{"formula": "amorphous InGaZnO4 (cooled at 3 K/ps)", "case": "In atom (neighbours O at 2.05, 2.06, 2.10, 2.23 and 2.25 Å; nearest metal In at 3.24 Å; 4.91 Å from the defect) at an O vacancy (charge +1; the missing O was bonded to 2 Ga and 1 Zn; nearest metals Ga at 1.6 Å, Zn at 1.7 Å, Ga at 2.1 Å, Zn at 3.6 Å and Zn at 3.6 Å)", "xc": "LAK on r2SCAN geometries", "remark": "not checked against measurements; a learned potential made the glass; the isotropic part lacks core polarization; this form is never the stable one in HSE06", "isotropic ¹¹⁵In HFCC [MHz]": 50.6, "principal hyperfine parameter A_ii of ¹¹⁵In (smallest in magnitude) [MHz]": 48.9, "¹¹⁵In HFCC (intermediate-magnitude principal component) [MHz]": 49.0, "principal value of A(¹¹⁵In) with the largest magnitude [MHz]": 53.9}